crystal & system & functional & remark & thermochemical threshold energy at 0 K [eV] \\
\hline
the gas-phase dissociative ionization e⁻ + ZnCl(NEt2) → ZnCl⁺ + NEt2 + 2 e⁻ & - & B2GP-PLYP-D3(BJ)//ωB97X-D3(BJ) & not checked against measurements & 11.92 \\
gas-phase dissociative ionization e⁻ + AuMe(CO) → Au(CO) + CH3⁺ + 2 e⁻ & - & r²SCAN-D4//ωB97X-D3(BJ) & not checked against measurements & 13.46 \\
gas-phase dissociative electron attachment e⁻ + BMe3(AsH3) → BMe2(AsH3) + CH3⁻ & - & CCSD(T)//ωB97X-D3(BJ) & not checked against measurements & 3.93 \\
ion-pair production in the gas phase (e + W(CO)$_{5}$(NH$_{3}$) → CO⁺ + W(CO)$_{4}$(NH$_{3}$)⁻ + e) & - & PBE0-D3(BJ)//ωB97X-D3(BJ) & not checked against measurements & 14.57 \\
gas-phase ion-pair formation e⁻ + Zr(tBu)Cl3 → ZrCl3⁻ + tBu⁺ + e⁻ & - & ωB97M-V//ωB97X-D3(BJ) & not checked against measurements; a ground state's spin is unsure & 7.80 \\
gas-phase dissociative electron attachment e⁻ + SnCp(OH) → SnCp + OH⁻ & - & CCSD(T)//ωB97X-D3(BJ) & not checked against measurements & 2.31 \\
the gas-phase dissociative electron attachment e⁻ + SnCl2(thf) → SnCl(thf)⁻ (as loosely held pieces) + Cl & thf: tetrahydrofuran & ωB97M-V//ωB97X-D3(BJ) & not checked against measurements & 3.18 \\
dissociative electron attachment to gas-phase B(OH) giving OH⁻ and B & - & B2GP-PLYP-D3(BJ)//ωB97X-D3(BJ) & not checked against measurements & 4.94 \\
electron-impact dissociative attachment of FCN gas forming CN and F⁻ & parent molecule: cyanogen fluoride & B2GP-PLYP-D3(BJ)//ωB97X-D3(BJ) & not checked against measurements & 2.00 \\
the gas-phase dissociative ionization e⁻ + Ti(C5Me5)(OMe)3 → Ti(C5Me5)(OMe)2 + OCH3⁺ (rearranged) + 2 e⁻ & - & r²SCAN-D4//ωB97X-D3(BJ) & not checked against measurements & 11.17 \\
gas-phase ion-pair formation e⁻ + Si(OMe) → Si⁻ + OCH3⁺ (rearranged) + e⁻ & - & r²SCAN-D4//ωB97X-D3(BJ) & not checked against measurements & 10.28 \\
the gas-phase dissociative ionization e⁻ + WO2Cl2 → WO2Cl + Cl⁺ + 2 e⁻ & - & PBE0-D3(BJ)//ωB97X-D3(BJ) & not checked against measurements & 17.59 \\
gas-phase dissociative ionization e⁻ + Hf(OEt) → Hf + OEt⁺ (rearranged) + 2 e⁻ & - & ωB97M-V//ωB97X-D3(BJ) & not checked against measurements; an atom's spin-orbit lowering may be too small & 11.41 \\
the gas-phase dissociative ionization e⁻ + GeCl2I2 → GeCl2I⁺ + I + 2 e⁻ & - & B2GP-PLYP-D3(BJ)//ωB97X-D3(BJ) & not checked against measurements & 10.56 \\
gas-phase dissociative electron attachment e⁻ + 1-C6H12 → CH3CH2CHCH2CHCH2⁻ + H & parent molecule: 1-hexene & PBE0-D3(BJ)//ωB97X-D3(BJ) & not checked against measurements & 3.99 \\
gas-phase DEA channel SiF$_{3}$(NH$_{2}$) + e⁻ → SiF$_{3}$⁻ + NH$_{2}$ & - & PBE0-D3(BJ)//ωB97X-D3(BJ) & not checked against measurements & 2.61 \\
electron-impact dissociative attachment of TaH$_{4}$ gas forming TaH$_{3}$ and H⁻ & - & B2GP-PLYP-D3(BJ)//ωB97X-D3(BJ) & not checked against measurements & 2.46 \\
the gas-phase dissociative electron attachment e⁻ + GeMe(OMe)3 → GeMe(OMe)2⁻ + OCH3 & - & PBE0-D3(BJ)//ωB97X-D3(BJ) & not checked against measurements & 1.83 \\
gas-phase dissociative electron attachment e⁻ + Rh(EtCp)(cod) → Rh(cod)⁻ + EtCp & cod: 1,5-cyclooctadiene & r²SCAN-D4//ωB97X-D3(BJ) & not checked against measurements; a ground state's spin is unsure & 3.77 \\
gas-phase dissociative electron attachment e⁻ + TaCl4(OMe) → TaCl3(OMe) + Cl⁻ & - & ωB97M-V//ωB97X-D3(BJ) & not checked against measurements & 0.23 \\
gas-phase electron-impact dissociative ionization ScCl$_{3}$(OH$_{2}$) + e⁻ → H$_{2}$O⁺ + ScCl$_{3}$ + 2e⁻ & - & PBE0-D3(BJ)//ωB97X-D3(BJ) & not checked against measurements & 13.60 \\
gas-phase electron-impact dissociative ionization SbOCl$_{2}$ + e⁻ → O⁺ + SbCl$_{2}$ + 2e⁻ & - & PBE0-D3(BJ)//ωB97X-D3(BJ) & not checked against measurements & 16.76 \\
gas-phase DEA reaction SnF$_{2}$(NH$_{2}$)$_{2}$ + e⁻ → SnF(NH$_{2}$)$_{2}$⁻ + F & - & CCSD(T)//ωB97X-D3(BJ) & not checked against measurements & 2.35 \\
InHCl⁺ formation from gas-phase InHCl$_{2}$ (e⁻ + InHCl$_{2}$ → InHCl⁺ + Cl + 2e⁻) & - & CCSD(T)//ωB97X-D3(BJ) & not checked against measurements & 11.31 \\